Calculated properties

At the CHGNet 0.3.0 (machine-learned potential) level, Pd₂SmLiP₂ (P3̄m1) (uniaxial strain ε = +1.2% along [11̄00]) shows a volume per atom of 16.8 Å³/atom.

According to GGA-PBEsol, PdLaP (P6₃/mmc) has a K0 of 114 GPa.